Computed values

DFT-HSE06 run on Ba₂Pt₆GeAs (R-3m, No. 166) finished: density of states within about 0.4 eV of the Fermi energy = 0.284 states/eV per atom
DFT-HSE06 run on Y₃Fe₇Si₂ (C2/m, No. 12) finished: density of states within about 0.4 eV of the Fermi energy = 0.332 states/eV per atom, spin polarization near the Fermi level = -11.84 %, highest spin magnetic moment among all atomic sites = 2.912 μB
HSE06+D3(BJ) run on 4Hb-TaS₂, magnesium incorporated on the tantalum sublattice (site 1 of 2), site fraction 1/12 finished: density of states within about 0.4 eV of the Fermi energy = 0.357 states/eV per atom
DFT-PBEsol run on LiCu₃ (R-3m, No. 166) finished: density of states within about 0.4 eV of the Fermi energy = 0.280 states/eV per atom
DFT-r2SCAN run on LaAuGa₅ (P4/mmm, No. 123) finished: density of states within about 0.4 eV of the Fermi energy = 0.377 states/eV per atom
HISS run on Ta₃V₃Rh₂ (R32, No. 155), neutral tantalum vacancy, 32-atom supercell finished: density of states within about 0.4 eV of the Fermi energy = 0.516 states/eV per atom
DFT (LDA) run on Pd₃B₂ (R-3c, No. 167) finished: density of states within about 0.4 eV of the Fermi energy = 0.189 states/eV per atom
DFT-r2SCAN run on ordered Sn₀.₅Ge₁.₅C (P3m1, No. 156) finished: density of states within about 0.4 eV of the Fermi energy = 0.134 states/eV per atom
DFT-PBEsol run on Ag₂PdSn (P-6m2, No. 187), lithium incorporated on the palladium sublattice, site fraction 1/9 (remark: doubtful) finished: density of states within about 0.4 eV of the Fermi energy = 0.457 states/eV per atom
DFT-r2SCAN run on ScMnCo₂C (P2/m, No. 10), iron incorporated on the cobalt sublattice, site fraction 1/12 finished: density of states within about 0.4 eV of the Fermi energy = 0.624 states/eV per atom, spin polarization near the Fermi level = -12.24 %, cell spin magnetic moment = 21.82 μB, highest spin magnetic moment among all atomic sites = 2.265 μB
HISS run on Ag₇In₃ (P-1, No. 2) finished: density of states within about 0.4 eV of the Fermi energy = 0.239 states/eV per atom
SG4 run on Ti6MoCo5 (Cmmm) finished: density of states within about 0.4 eV of the Fermi energy = 0.959 states/eV per atom
DFT-r2SCAN run on Pd₉Al₂Bi (P4/mmm, No. 123), neutral aluminum vacancy, 48-atom supercell finished: density of states within about 0.4 eV of the Fermi energy = 0.572 states/eV per atom
N12 run on Hf₂Zr₅C₃N₄ (Cm, No. 8) finished: density of states within about 0.4 eV of the Fermi energy = 0.237 states/eV per atom
DFT-r2SCAN run on Pd3Ni3GeSi2 (P31m) finished: density of states within about 0.4 eV of the Fermi energy = 0.263 states/eV per atom
DFT-r2SCAN run on D019 WIr₃, magnesium incorporated on the iridium sublattice, site fraction 1/18 finished: density of states within about 0.4 eV of the Fermi energy = 0.543 states/eV per atom
vdW-DF2 run on HfAg₃S₄ (P-43m, No. 215) finished: density of states within about 0.4 eV of the Fermi energy = 0.707 states/eV per atom
DFT-HSE06 run on TiVC (I-4m2), neutral C vacancy (next to 2 Ti and 4 V), 30-atom cell (remark: doubtful: the average over energy may be far from the value at the Fermi level itself, and can even change the other way) finished: density of states within about 0.4 eV of the Fermi energy = 0.433 states/eV per atom
DFT-r2SCAN run on SrEuAg₂Cu₂Ge₄ (C222, No. 21) finished: density of states within about 0.4 eV of the Fermi energy = 0.781 states/eV per atom, spin polarization near the Fermi level = 60.57 %, modulus of rigidity (Hill average) = 41.30 GPa, isotropic Young's modulus in the Voigt–Reuss–Hill (VRH) scheme = 105.3 GPa, max. Γ phonon freq. (computed cell) = 233.6 cm⁻¹, highest spin magnetic moment among all atomic sites = 6.807 μB
optPBE-vdW run on Pd₄Zn₂GaSn (P4/mmm, No. 123), neutral palladium-on-zinc antisite defect (14-fold site), 32-atom supercell (remark: doubtful: the average over energy may be far from the value at the Fermi level itself, and can even change the other way) finished: density of states within about 0.4 eV of the Fermi energy = 0.396 states/eV per atom
BEEF-vdW run on Sc₃AlO (Pm-3m, No. 221), gallium incorporated on the aluminum sublattice, site fraction 1/8 finished: density of states within about 0.4 eV of the Fermi energy = 0.677 states/eV per atom
SOGGA run on Nb₃AlC (Cmcm, No. 63) finished: density of states within about 0.4 eV of the Fermi energy = 0.465 states/eV per atom
HISS run on CaZr₂Pd₉ (P4/mmm, No. 123), neutral palladium vacancy (site 3 of 4), 24-atom supercell finished: density of states within about 0.4 eV of the Fermi energy = 0.208 states/eV per atom
DFT-HSE06 run on Mo₃Si₄ (I4/mmm, No. 139), neutral molybdenum vacancy (10-fold site), 35-atom supercell finished: density of states within about 0.4 eV of the Fermi energy = 0.247 states/eV per atom
DFT-PBEsol run on pyrite CoS₂ finished: density of states within about 0.4 eV of the Fermi energy = 0.620 states/eV per atom, spin polarization near the Fermi level = 14.05 %, highest spin magnetic moment among all atomic sites = 0.707 μB [experiment: ordered moment = 0.9 μB (pyrite type, for Co, neutron diffraction and NMR)]
DFT-HSE06 run on Ca₆Ag₅PdAl₉ (P1, No. 1), dopants on mutually distant sites finished: density of states within about 0.4 eV of the Fermi energy = 0.369 states/eV per atom
HISS run on YIr₆Ge₃Si (P-6m2, No. 187), neutral iridium self-interstitial, 33-atom supercell finished: density of states within about 0.4 eV of the Fermi energy = 0.255 states/eV per atom
DFT-PBEsol run on Pb₂CdSSe₂ (I4mm, No. 107) finished: density of states within about 0.4 eV of the Fermi energy = 0.138 states/eV per atom
DFT (LDA) run on güggenite (MgCu₂O₃) (remark: doubtful: the cell isn't fully relaxed) finished: density of states within about 0.4 eV of the Fermi energy = 0.344 states/eV per atom
DFT-r2SCAN run on fcc Ir (Fm-3m, No. 225) finished: density of states within about 0.4 eV of the Fermi energy = 0.882 states/eV per atom
DFT (LDA) run on Nb₂Mn₃Ge (R-3m, No. 166) finished: density of states within about 0.4 eV of the Fermi energy = 1.158 states/eV per atom, spin polarization near the Fermi level = 39.34 %, highest spin magnetic moment among all atomic sites = 1.008 μB
DFT (LDA) run on Ni₂Ge (P6₃/mmc, No. 194) finished: density of states within about 0.4 eV of the Fermi energy = 0.566 states/eV per atom